First-principles data

formula & symmetry & system & method & remark & result \\
\hline
Mo3Ti4 & R-3m, no. 166 & - & SevenNet-l3i5 (machine-learned potential) & - & stiffness matrix element C44 24.33 GPa; Poisson's ratio (Hill) 0.443; longitudinal sound velocity vl (polycrystalline) 5.407 km s⁻¹; polycrystalline transverse sound velocity 1.729 km s⁻¹; θD from elastic constants 232.2 K \\
HgCdBe6S8 & F-43m, no. 216 & - & hybrid DFT (HSE06) & - & atomic volume 16.9 Å³ per atom \\
IrCs4SO3 & Cm, no. 8 & - & hybrid DFT (HSE06) & doubtful: it includes the strain energy of another functional's geometry & formation energy from the elements -1.05 eV per atom \\
Pt10AlTiP2 & I4/mmm, no. 139 & - & MACE-MPA-0 (machine-learned potential) & - & bulk modulus 219 GPa \\
Ti8C2N3 & C2/m, no. 12 & - & DFT (r2SCAN) & - & shortest interatomic contact 2.072 Å \\
(110) ZnLiRbO2 surface & C2/m, no. 12 & 12.7 Å slab & hybrid DFT (HSE06) & - & ⟨dNN⟩ 2.042 Å; distance between the top and bottom atomic planes of the slab 12.74 Å; shortest interatomic contact 1.739 Å \\
Co3Pt4Ni & I4/mmm & (100) surface, 7.5 Å film & EAM (force field) & - & surface energy 2.53 J m-2 \\
Hf5NbRu6 & Immm & (001) surface, 6.8 Å film & BEEF-vdW & doubtful: it includes the strain energy of another functional's geometry & surface energy 2.30 J m-2 \\